In4Mo in No. 229 / HSE (remark: without LO-TO splitting) / highest zone-center phonon frequency 238 cm⁻¹